Calculated properties

Formula  Symmetry  Case  Functional  Remark  net magnetic moment of the simulation cell (spin only) [μ_B]  max. atomic spin moment ms [μ_B]
Pb5SnS3Se3  P3m1, no. 156  N_S (site 1 of 3), site fraction 1/9  M06-SX  doubtful  0.498  0.038
chalcopyrite CuBS2  -  Ni_B, site fraction 1/10  LDA  doubtful: the moment doesn't fit the electron count, so bands are partly filled on this k-mesh  2.52  1.002